r2SCAN gives Cs2GeLi2O4 (P-1, no. 2) an elastic stiffness constant C11 of 95.4 GPa, an elastic stiffness constant C12 of 24.0 GPa, an elastic stiffness constant C13 of 32.3 GPa, an elastic stiffness constant C22 of 86.7 GPa, an elastic stiffness constant C23 of 27.7 GPa and an elastic stiffness constant C33 of 41.1 GPa.
r2SCAN gives Rh2Sn3Ti3 (P-62m, no. 189) an elastic stiffness constant C11 of 216 GPa, an elastic stiffness constant C12 of 97.8 GPa, an elastic stiffness constant C13 of 84.8 GPa, an elastic stiffness constant C33 of 232 GPa and an elastic stiffness constant C44 of 62.4 GPa.
r2SCAN predicts that CaY2Zn9 (R-3m) has an elastic stiffness constant C11 of 123 GPa, an elastic stiffness constant C12 of 46.9 GPa, an elastic stiffness constant C13 of 46.1 GPa, an elastic stiffness constant C33 of 146 GPa, an elastic stiffness constant C44 of 42.2 GPa and an elastic stiffness constant C14 of -1.1 GPa.
r2SCAN gives Ca2Pd6Si (R-3m, no. 166) an elastic stiffness constant C11 of 166 GPa, an elastic stiffness constant C12 of 84.3 GPa, an elastic stiffness constant C13 of 111 GPa, an elastic stiffness constant C33 of 125 GPa, an elastic stiffness constant C44 of 27.8 GPa and an elastic stiffness constant C14 of -7.1 GPa.
r2SCAN predicts that IrLaZn2 (Cmcm, no. 63) has an elastic stiffness constant C44 of 28.3 GPa, an elastic stiffness constant C55 of 61.2 GPa and an elastic stiffness constant C66 of 13.2 GPa.
r2SCAN+U gives O24P6Sb3V (R3, no. 146) an elastic stiffness constant C15 of 3.5 GPa.
r2SCAN gives CrPd9Sc2 (P4/mmm, no. 123) an elastic stiffness constant C11 of 202 GPa, an elastic stiffness constant C12 of 140 GPa, an elastic stiffness constant C13 of 139 GPa, an elastic stiffness constant C33 of 204 GPa, an elastic stiffness constant C44 of 87.5 GPa and an elastic stiffness constant C66 of 91.0 GPa.
r2SCAN gives ScFe3 (R-3m) an elastic stiffness constant C11 of 203 GPa, an elastic stiffness constant C12 of 70.1 GPa, an elastic stiffness constant C13 of 77.8 GPa, an elastic stiffness constant C33 of 242 GPa, an elastic stiffness constant C44 of 59.9 GPa and an elastic stiffness constant C14 of 7.5 GPa.